Calculated properties

PBE+D3(BJ) run on orthorhombic ordered MoS1.5Te0.5 [Imm2], at 4 gigapascals finished: hole eff. mass (directional harmonic avg.) = 2.581 m₀
PBEsol run on CdZnW2O8 [P2], +1.5% shear strain between [001] and [010] (remark: doubtful) finished: hole eff. mass (directional harmonic avg.) = 1.057 m₀
mBJ run on rhombohedral ScGaO3 [R3c] (remark: doubtful) finished: hole eff. mass (directional harmonic avg.) = 2.371 m₀
r2SCAN+D3(BJ) run on BaScO2I [Cmcm] finished: hole eff. mass (directional harmonic avg.) = 0.780 m₀
SCAN run on defect chalcopyrite zinc thiogallate, biaxial ε∥ = -1%, (001) plane finished: hole eff. mass (directional harmonic avg.) = 0.477 m₀
PBE run on Sc4Al3N7 [Immm], +2.4% biaxial strain in the (001) plane finished: hole eff. mass (directional harmonic avg.) = 0.514 m₀
PBE run on SnGe4Si7 [Cm], +0.75% uniaxial strain along [010] finished: hole eff. mass (directional harmonic avg.) = 0.142 m₀, E_strain = 0.508 meV atom⁻¹, σ (uniaxial, tension positive) = 0.965 GPa
r²SCAN run on α-Fe2O3 [R-3c], +4.5% biaxial strain in the (0001) plane (remark: doubtful: the run may have ended in a false, metastable or unconverged electronic or spin state) finished: hole eff. mass (directional harmonic avg.) = 2.193 m₀, largest atomic spin magnetic moment = 4.030 μ_B; vs experimental value: unstrained Fe2O3 (α, corundum, R-3c): ordered moment = 5 μB (for Fe, approximate, neutron diffraction)
rev-vdW-DF2 run on PdPtS4, two-dimensional crystal, under an in-plane biaxial strain of +3% (remark: doubtful) finished: hole eff. mass (directional harmonic avg.) = 1.158 m₀
WC run on thenardite (Na2SO4) [Fddd], +4.5% biaxial strain in the (001) plane (remark: doubtful) finished: hole eff. mass (directional harmonic avg.) = 7.369 m₀
PW91 run on monoclinic AgLiP2S6 [C2], biaxial ε∥ = -0.5%, (010) plane (remark: doubtful) finished: hole eff. mass (directional harmonic avg.) = 0.987 m₀
rSCAN run on triclinic Fe2SrP4O14 [P-1], (001) plane strained biaxially by +3%, remaining dimensions unchanged (remark: not the ground state; doubtful) finished: hole eff. mass (directional harmonic avg.) = 1.913 m₀
rev-vdW-DF2 run on trigonal ordered W0.5Mo0.5Te2 [P-3m1] (remark: doubtful) finished: hole eff. mass (directional harmonic avg.) = 0.565 m₀
PBE run on orthorhombic ordered W0.5Mo0.5O3 [Pmma], biaxial ε∥ = -2%, (100) plane (remark: doubtful: the gap is so narrow that the bands may be inverted) finished: hole eff. mass (directional harmonic avg.) = 1.652 m₀
PBE run on Cs3K2Cl5 [P4/mmm] (remark: doubtful) finished: hole eff. mass (directional harmonic avg.) = 1.848 m₀
PW91 run on monoclinic lanthanum lutetium oxide [P21/m] (remark: doubtful) finished: hole eff. mass (directional harmonic avg.) = 3.937 m₀
PBEsol run on LiI [Fm-3m] finished: hole eff. mass (directional harmonic avg.) = 0.760 m₀
PBEsol run on monoclinic ordered Hg0.5Zn0.5S [Cm], biaxial ε∥ = +0.8%, (001) plane finished: hole eff. mass (directional harmonic avg.) = 0.161 m₀
PBEsol run on monoclinic WTeMoO9 [P2/m] (remark: doubtful: the gap is so narrow that the bands may be inverted) finished: hole eff. mass (directional harmonic avg.) = 1.703 m₀
r2SCAN+D3(BJ) run on vacancy-ordered double perovskite cesium hexachlorostannate [Fm-3m], +2.4% strain along the [001] axis, no transverse cell relaxation (remark: doubtful) finished: hole eff. mass (directional harmonic avg.) = 1.745 m₀
PBE run on orthorhombic aluminum tantalate [Cmc21], ε_[001] = +3%, uniaxial (remark: doubtful) finished: hole eff. mass (directional harmonic avg.) = 1.337 m₀
revTPSS run on tetragonal NbRb3O8 [I-42m], biaxial ε∥ = -1.5%, (100) plane (remark: doubtful) finished: hole eff. mass (directional harmonic avg.) = 4.256 m₀
LDA run on rhombohedral ordered Sc0.5Al0.5N [R-3m], biaxial ε∥ = +1%, (0001) plane finished: hole eff. mass (directional harmonic avg.) = 0.445 m₀, E_strain = 3.301 meV atom⁻¹, average in-plane stress (tensile positive) = 5.694 GPa
PBE+D3(BJ) run on trigonal SnSSe [P-3m1], (0001) plane strained biaxially by +1.5%, remaining dimensions unchanged finished: hole eff. mass (directional harmonic avg.) = 0.665 m₀, E_strain = 4.691 meV atom⁻¹, average in-plane stress (tensile positive) = 2.015 GPa